Computed values

1. rhombohedral Cs6OBr4 [R-3c, #167]: r²SCAN magnetic moment per atom 0.00 Bohr magnetons per atom
2. post-titanite CaGe2O5: r²SCAN magnetic moment per atom 0.00 Bohr magnetons per atom